Calculated properties

[HSE06 on r2SCAN geometries] amorphous phase of InGaZnO4 (3 K/ps quench), H atom (of a hydroxyl; nearest O at 1.021 and 1.49 Å; its O has In at 2.19 Å (which has 6 O), In at 2.21 Å (6 O), In at 2.26 Å (6 O)) at interstitial H (charge +1; as a hydroxyl; nearest metals Ga at 2.5 Å, Ga at 2.6 Å, In at 2.6 Å, In at 2.7 Å and In at 2.7 Å) (remark: such values missed their lab check, which had only other elements; a learned potential made the glass): quadrupole coupling C_Q of ²H = 0.145 MHz, field-gradient asymmetry η = 0.08